Calculated properties

Within DD-r2SCANH, NaGaW2O8 (space group P-3m1) is found to have a theoretical energy gap of 7.89 eV. CSi3 (space group Pmmn) was studied in HSE06 hybrid DFT, where its theoretical energy gap equals 0.00 eV. SnPtO4 (space group Cmmm) (-0.75% biaxial strain in the (100) plane) was studied in r2SCAN meta-GGA, where its strain-induced change in total energy equals 2.450 meV atom⁻¹ and its average of the two in-plane principal stresses (tension taken as positive) equals -4.644 GPa. MgPt8 (space group I4/mmm) was studied in MACE-MPA-0 (machine-learned potential), where its compression modulus equals 221 GPa. Within MACE-MPA-0 (machine-learned potential), Ta4MoFe3 (space group I4/mmm) is found to have a G_VRH of 83.21 GPa, an E_Hill of 221.9 GPa, a C11 of 333.6 GPa, a C12 of 184.3 GPa, a C13 of 156.5 GPa and a C33 of 341.4 GPa. Within HSE06 hybrid DFT, KHF2 (space group P6_3/mmc) (remark: doubtful) is found to have a hole effective mass (harmonic mean over directions) of 4.892 m0. Within MACE-MPA-0 (machine-learned potential), Ru2Co3Rh (space group Pmm2) is found to have an atomic volume of 12.7 A^3/atom. Within DFT-LDA, Ni2W2Si3Ge (space group P4mm) is found to have a density of states within about 0.2 eV of the Fermi energy of 0.753 states/eV per atom.